Simulation summary

[r²SCAN] HfO2 in Pca21, Sr on Hf's site next to Ta on Hf's site (remark: some electrons of Sr_Hf–Ta_Hf(-5) may be the host's own; Sr_Hf–Ta_Hf(-5) may not be converged; some electrons of Ta_Hf(-3) may be the host's own): binding energy of the complex ((Sr(Hf)-Ta(Hf))′′′′′ from Sr(Hf)′′ + Ta(Hf)′′′, positive means attraction) = -0.51 eV
[r²SCAN] AlAg2BSe4(110) slab in I-4, outermost layer Se, subsurface AgAl, from the bulk band edges: ionisation energy = 5.7 eV
[HSE] Sn3Zn3Cu6Se4S8(010) slab in Cm, outermost layer Cu4S4 (out of Cu6S6), subsurface Zn3Sn3Se4S2, from the bulk band edges: ionisation energy = 5.8 eV
[r²SCAN] AgZn2AlS4 in I-42m, (001) surface, ending in half a plane of Zn over 2 S: calculated band gap energy at the crystal face = 2.42 eV
[r2SCAN with HSE06 band edges] β-SnB4O7, H(i) defect, in the growth that favours it most: defect formation energy ΔHD,q (q = +1, EF = EV) = -0.77 eV, defect formation energy ΔHD,q (q = -1, EF = EV) = 5.81 eV
[HSE] GaInCu2Se4(001) slab in I-42m, outermost layer a half-occupied layer of Cu, subsurface 2 Se, from the bulk band edges: ionisation energy = 5.2 eV
[r2SCAN with HSE06 band edges] IrBiS in P2_13, F(S) defect, in the growth that favours it most: defect formation energy ΔHD,q (q = +1, EF = EV) = 1.42 eV, defect formation energy ΔHD,q (q = 0, EF = EV) = 2.59 eV, defect formation energy ΔHD,q (q = -1, EF = EV) = 3.80 eV
[r²SCAN] V3SiC in Cmcm, (010) surface, ending in half a plane of Si over 2 V: WF = 4.8 eV
[DD-RSH-CAM] CsAs2Se3 in Pnma, H(i) defect: (+/−) transition level above the valence band = 1.23 eV, (+/−) transition level below the conduction band = 1.12 eV
[r²SCAN] PtNbB(110) slab in Cmcm, outermost layer Nb, subsurface Nb: WF = 4.2 eV
[r2SCAN with HSE06 band edges] paralstonite BaCaC2O6, V(O) defect, site 6g at 0.19 0.51 0.64 (remark: further charges may be stable): zero-phonon line energy E_ZPL for capture of an electron by the defect with charge +1 = 3.74 eV, Franck–Condon shift for electron capture at charge +1 = 1.95 eV, mean phonon energy ħω for electron capture at q = +1 = 99 meV, classical barrier for nonradiative electron capture in the +1 charge state = 0.41 eV, peak emission energy Eem for electron capture at charge +1 (if radiative) = 1.79 eV, luminescence band width at 300 K for capture of an electron by the defect with charge +1 = 1.06 eV
[DD-RSH-CAM] RhF3 in R-3c, Cl on F's site: (+/0) donor level above the valence band = 0.79 eV, (+/0) donor level below the conduction band = 4.23 eV